DFT results

1. Ca2ZnSb2 (Ibam): r²SCAN+rVV10 shear modulus 23.3 GPa, Young's modulus 59.9 GPa, Poisson's ratio 0.28, crystal density 4.63 g/cm^3, bulk modulus 46.2 GPa, universal elastic anisotropy index 0.15
2. Ba3AlGe3 (Imm2): r2SCAN meta-GGA shear modulus 24.0 GPa, Young's modulus 59.2 GPa, Poisson's ratio 0.23, crystal density 5.01 g/cm^3, bulk modulus 36.9 GPa, universal elastic anisotropy index 0.64
3. BiLa2CaO6 (R3, no. 146): r2SCAN meta-GGA shear modulus 42.4 GPa, Young's modulus 111 GPa, Poisson's ratio 0.31, crystal density 6.46 g/cm^3, bulk modulus 86.8 GPa, universal elastic anisotropy index 0.43
4. Mg5CoO6 (C2/m): r²SCAN+U shear modulus 124 GPa, Young's modulus 299 GPa, Poisson's ratio 0.21, crystal density 4.09 g/cm^3, bulk modulus 171 GPa, universal elastic anisotropy index 0.14
5. Ag3ZrHf (P4/nmm, no. 129): r2SCAN meta-GGA shear modulus 48.7 GPa, Young's modulus 129 GPa, Poisson's ratio 0.33, crystal density 10.3 g/cm^3, bulk modulus 124 GPa, universal elastic anisotropy index 2.1
6. V5MoAl2 (P-4m2): r2SCAN meta-GGA shear modulus 61.1 GPa, Young's modulus 165 GPa, Poisson's ratio 0.35, crystal density 6.02 g/cm^3, bulk modulus 178 GPa, universal elastic anisotropy index 0.75
7. FeCs4O3 (P-1, no. 2): r²SCAN+U+rVV10 shear modulus 9.7 GPa, Young's modulus 26.1 GPa, Poisson's ratio 0.35, crystal density 5.10 g/cm^3, bulk modulus 29.2 GPa, universal elastic anisotropy index 1.2
8. Ni3Mo2O11Se (P-1, no. 2): r²SCAN+U shear modulus 56.5 GPa, Young's modulus 147 GPa, Poisson's ratio 0.30, crystal density 5.16 g/cm^3, bulk modulus 122 GPa, universal elastic anisotropy index 0.27
9. TaCrGe (P-62m): r2SCAN meta-GGA shear modulus 91.1 GPa, Young's modulus 229 GPa, Poisson's ratio 0.26, crystal density 11.1 g/cm^3, bulk modulus 151 GPa, universal elastic anisotropy index 0.66
10. Al6Cu4Ca (P-6m2, no. 187): r2SCAN meta-GGA shear modulus 50.8 GPa, Young's modulus 130 GPa, Poisson's ratio 0.28, crystal density 4.44 g/cm^3, bulk modulus 99.8 GPa, universal elastic anisotropy index 0.46
11. Y3Mg3PdAu2 (P-62m): r2SCAN meta-GGA shear modulus 22.9 GPa, Young's modulus 62.3 GPa, Poisson's ratio 0.36, crystal density 6.94 g/cm^3, bulk modulus 76.4 GPa, universal elastic anisotropy index 0.80
12. Rb2B4O7 (P-1): r2SCAN meta-GGA shear modulus 23.8 GPa, Young's modulus 61.4 GPa, Poisson's ratio 0.29, crystal density 3.25 g/cm^3, bulk modulus 47.7 GPa, universal elastic anisotropy index 1.3
13. RhScAs (P-62m, no. 189): r2SCAN meta-GGA shear modulus 66.2 GPa, Young's modulus 174 GPa, Poisson's ratio 0.32, crystal density 7.55 g/cm^3, bulk modulus 158 GPa, universal elastic anisotropy index 0.12
14. SnK2Cl2F4 (I4/mmm, no. 139): r2SCAN meta-GGA shear modulus 5.2 GPa, Young's modulus 14.2 GPa, Poisson's ratio 0.38, crystal density 2.73 g/cm^3, bulk modulus 18.8 GPa, universal elastic anisotropy index 1.3
15. AlPd5P (P4/mmm, no. 123): r2SCAN meta-GGA shear modulus 71.1 GPa, Young's modulus 189 GPa, Poisson's ratio 0.33, crystal density 9.55 g/cm^3, bulk modulus 185 GPa, universal elastic anisotropy index 0.54
16. Zn2TlLiO4 (I-42m, no. 121): r2SCAN meta-GGA shear modulus 28.5 GPa, Young's modulus 78.1 GPa, Poisson's ratio 0.37, crystal density 6.66 g/cm^3, bulk modulus 101 GPa, universal elastic anisotropy index 2.7
17. Pd5YAs (P4/mmm, no. 123): r2SCAN meta-GGA shear modulus 49.1 GPa, Young's modulus 132 GPa, Poisson's ratio 0.35, crystal density 9.77 g/cm^3, bulk modulus 145 GPa, universal elastic anisotropy index 0.18
18. NiLa6Ge2 (P-62m, no. 189): r2SCAN meta-GGA shear modulus 23.7 GPa, Young's modulus 61.7 GPa, Poisson's ratio 0.30, crystal density 6.78 g/cm^3, bulk modulus 52.0 GPa, universal elastic anisotropy index 0.16
19. Al3Zn4AgY2 (P-4m2, no. 115): r2SCAN meta-GGA shear modulus 40.9 GPa, Young's modulus 106 GPa, Poisson's ratio 0.29, crystal density 5.61 g/cm^3, bulk modulus 84.7 GPa, universal elastic anisotropy index 0.14
20. NaYb(BH4)4 (C2/c): r2SCAN meta-GGA shear modulus 3.9 GPa, Young's modulus 10.1 GPa, Poisson's ratio 0.28, crystal density 1.91 g/cm^3, bulk modulus 7.0 GPa, universal elastic anisotropy index 1.7
21. BiZn2Ca5 (I4/mcm, no. 140): r2SCAN meta-GGA shear modulus 14.5 GPa, Young's modulus 37.7 GPa, Poisson's ratio 0.30, crystal density 3.72 g/cm^3, bulk modulus 31.2 GPa, universal elastic anisotropy index 2.0
22. PdNiAs (P-62m, no. 189): r2SCAN meta-GGA shear modulus 26.3 GPa, Young's modulus 75.0 GPa, Poisson's ratio 0.42, crystal density 9.64 g/cm^3, bulk modulus 166 GPa, universal elastic anisotropy index 0.72; vs measured: PdNiAs (majakite): density 10.5 g/cm³ (calculated from cell, X-ray)
23. Cu5Mn2P4O18H2 (P-1, no. 2): r²SCAN+U shear modulus 47.0 GPa, Young's modulus 123 GPa, Poisson's ratio 0.31, crystal density 4.26 g/cm^3, bulk modulus 106 GPa, universal elastic anisotropy index 0.64
24. In2RhEu (Cmcm, no. 63): r2SCAN meta-GGA shear modulus 25.7 GPa, Young's modulus 68.7 GPa, Poisson's ratio 0.34, crystal density 8.80 g/cm^3, bulk modulus 68.9 GPa, universal elastic anisotropy index 2.9